First-principles data

1. Sr2PrInTe5 (strontium praseodymium indium telluride) in Cmc21, #36, carriers: both: HSE HSE06 mean effective mass m* of the heavier charge carrier 1.112 m₀